Computed values

hydroxylated β-Ga2O3(010) (5.8 terminal + 5.8 bridging OH per nm²) with adsorbed CO2, coverage 0.73 per nm², intact
functional: r²SCAN+rVV10
shortest nonbonded distance from adsorbate O to surface Ga: 2.80 Å
largest change in C-O bond length on adsorption: 0.003 Å